Simulation summary

Task: estimate the PET-OMat-S (machine-learned potential) result for NaK5P2 in P3m1 (remark: doubtful: the cell is unstable against strain in DFT).
Answer: C11 14.07 GPa, C12 24.13 GPa, C13 4.25 GPa, C33 33.66 GPa and C44 1.46 GPa

Task: estimate the r²SCAN result for Ta$_4$Ti$_3$ in P6/mmm, no. 191 (remark: doubtful: the cell is unstable against strain in DFT).
Answer: C11 187.7 GPa, C12 102.2 GPa, C13 150.0 GPa, C33 260.9 GPa and C44 -83.60 GPa

Task: estimate the HSE result for AuTaF$_6$ in P4$_2$/mcm, no. 132 (remark: doubtful: the cell is unstable against strain in DFT).
Answer: C11 39.93 GPa, C12 26.01 GPa, C13 22.40 GPa, C33 38.22 GPa and C44 -2.79 GPa

Task: estimate the r²SCAN result for AgLi$_2$LaBi$_2$ in P$\bar{3}$m1, no. 164 (lattice parameters set to NaLi$_2$LaBi$_2$ values).
Answer: C11 68.84 GPa, C12 18.95 GPa, C13 17.16 GPa, C33 66.45 GPa and C44 11.18 GPa

Task: estimate the MACE-MPA-0 (machine-learned potential) result for Sb2S3 in R-3c (remark: doubtful: the cell is unstable against strain in DFT).
Answer: C11 -4.20 GPa, C12 32.58 GPa, C13 15.81 GPa, C33 28.79 GPa and C44 -1.66 GPa

Task: estimate the SevenNet-0 (machine-learned potential) result for Zn$_2$B$_2$SiO$_7$ in P$\bar{4}$2$_1$m, no. 113.
Answer: C11 239.7 GPa, C12 81.86 GPa, C13 19.70 GPa, C33 207.1 GPa and C44 -91.39 GPa

Q: What does GGA-PBEsol give for ThCu2As2 in P-3m1 (on the lattice of ThCu2P2)?
A: The C11 is 257.3 GPa, the C12 is 122.9 GPa, the C13 is 123.2 GPa, the C33 is 256.3 GPa and the C44 is -60.94 GPa.

Q: What does PET-OMat-S (machine-learned potential) give for YRu2Hg3 in P6/mmm?
A: The C11 is -1.19 GPa, the C12 is 219.7 GPa, the C13 is 86.25 GPa, the C33 is 207.1 GPa and the C44 is 49.82 GPa.

Q: What does PET-OMat-S (machine-learned potential) give for BaSrCr4O8 in P-31m?
A: The C11 is 75.35 GPa, the C12 is 117.2 GPa, the C13 is 55.15 GPa, the C33 is 111.5 GPa and the C44 is -9.22 GPa.

Task: estimate the GGA-PBEsol result for NaLaTi2O6 in R3 (remark: doubtful: the cell is unstable against strain in DFT).
Answer: C11 276.6 GPa, C12 148.7 GPa, C13 82.10 GPa, C33 240.5 GPa and C44 -43.95 GPa

Task: estimate the SevenNet-0 (machine-learned potential) result for Cs$_2$IrF$_6$ in Fm$\bar{3}$m, no. 225.
Answer: C11 10.38 GPa, C12 15.01 GPa and C44 5.83 GPa

Task: estimate the PET-OMat-S (machine-learned potential) result for Ba$_2$TiBiSe$_6$ in R$\bar{3}$, no. 148.
Answer: C11 66.81 GPa, C12 51.13 GPa, C13 32.98 GPa, C33 51.05 GPa and C44 1.28 GPa

Task: estimate the MACE-MPA-0 (machine-learned potential) result for MnAl2Pb in P63/mmc.
Answer: C11 38.65 GPa, C12 77.97 GPa, C13 7.92 GPa, C33 110.1 GPa and C44 28.18 GPa

Q: What does HSE give for HfAlIr$_2$ in Fm$\bar{3}$m, no. 225 (remark: doubtful: the cell is unstable against strain in DFT)?
A: The C11 is -56.50 GPa, the C12 is 383.0 GPa and the C44 is 90.35 GPa.

Task: estimate the MACE-MPA-0 (machine-learned potential) result for Rh$_2$Pd$_2$SbAs in P4mm, no. 99 (remark: doubtful: the cell is unstable against strain in DFT).
Answer: C11 167.7 GPa, C12 111.3 GPa, C13 103.8 GPa, C33 224.1 GPa and C44 -40.85 GPa

Q: What does MACE-MPA-0 (machine-learned potential) give for Sr$_2$RuAlSe$_6$ in Fm$\bar{3}$m, no. 225?
A: The C11 is 82.10 GPa, the C12 is 42.86 GPa and the C44 is -5.58 GPa.

Q: What does r²SCAN give for PtCd$_8$ in I4/mmm, no. 139 (remark: doubtful: the cell is unstable against strain in DFT)?
A: The C11 is 66.22 GPa, the C12 is 87.83 GPa, the C13 is 58.47 GPa, the C33 is 97.55 GPa and the C44 is -8.75 GPa.

Task: estimate the SevenNet-0 (machine-learned potential) result for PdNi$_2$Si$_2$ in I4/mmm, no. 139.
Answer: C11 150.3 GPa, C12 218.9 GPa, C13 171.6 GPa, C33 237.3 GPa and C44 -31.26 GPa

Task: estimate the r²SCAN+rVV10 result for Ga$_2$SSe$_2$ in P$\bar{3}$m1, no. 164.
Answer: C11 77.51 GPa, C12 97.42 GPa, C13 10.88 GPa, C33 35.19 GPa and C44 2.25 GPa

Task: estimate the SevenNet-0+D3(BJ) (machine-learned potential) result for LiHg$_2$TlSe$_4$ in I$\bar{4}$2m, no. 121.
Answer: C11 19.27 GPa, C12 58.03 GPa, C13 36.93 GPa, C33 51.34 GPa and C44 9.03 GPa

Task: estimate the PET-OMat-S (machine-learned potential) result for scheelite LuNbO4 in I41/a.
Answer: C11 267.5 GPa, C12 120.0 GPa, C13 71.06 GPa, C33 212.7 GPa and C44 29.62 GPa

Q: What does PET-OMat-S+D3(BJ) (machine-learned potential) give for MgY$_2$Se$_4$ in I$\bar{4}$, no. 82 (lattice parameters set to MgIn$_2$Se$_4$ values)?
A: The C11 is 46.09 GPa, the C12 is 47.00 GPa, the C13 is 44.74 GPa, the C33 is 45.48 GPa and the C44 is 9.84 GPa.

Q: What does MACE-MPA-0 (machine-learned potential) give for FeBiO$_4$ in I4$_1$/a, no. 88 (remark: doubtful: this method may have relaxed the cell to another structure than the given one)?
A: The C11 is 217.7 GPa, the C12 is 139.9 GPa, the C13 is 90.48 GPa, the C33 is 185.4 GPa and the C44 is 31.23 GPa.

Task: estimate the GGA-PBEsol result for zinc-blende PbTe in F-43m (remark: doubtful: the cell is unstable against strain in DFT).
Answer: C11 28.83 GPa, C12 26.94 GPa and C44 -7.20 GPa